Simulation summary

N2 Na1 Ta1 [I-42d, no. 122], (110) surface plane, 11.3 Å thick
functional: DFT-r2SCAN
ionization potential: 3.91 eV

Ti2RhPtCu2Al2 [P-4m2], Ga substituting for Pt, 1 in 4
functional: BEEF-vdW
remark: doubtful: it includes the strain energy of another functional's geometry
substitution energy: 1.67 eV

Nb3 Rh1 [Fm-3m, no. 225], (110) surface plane, 6.8 Å thick
functional: DFT-HSE06
remark: doubtful: it includes the strain energy of another functional's geometry
surface energy γ: 2.58 J m-2

Al1 In4 N6 Sc1 [C2, no. 5], neutral vacant N site (next to 1 Al and 3 In), 36-atom supercell, referenced to the pure elements
functional: DFT-r2SCAN
formation enthalpy: 2.44 eV

C4 N8 Si1 Sn1 [P-43m, no. 215]
functional: DFT-HSE06
remark: doubtful: the cell and its end members may not have kept one structure
excess enthalpy over a mechanical mixture of Pn-3m SiC2N4 and Pn-3m SnC2N4: -0.736 meV per atom

ordered Pt3Si0.75Ge0.25 [P-42m, no. 111]
functional: MS-B86bl
calculated band gap: 0.00 eV

Ag1 Cu1 Sc1 Y1 [P4mm, no. 99], (110) surface plane, 4.8 Å thick
functional: DFT-PBEsol
surface energy γ: 1.19 J m-2

Ir1 Mo4 Ru1 W2 [Pmmm, no. 47]
functional: TPSS
D(E) averaged from about 0.4 eV below to about 0.4 eV above E_F: 1.056 states/eV per atom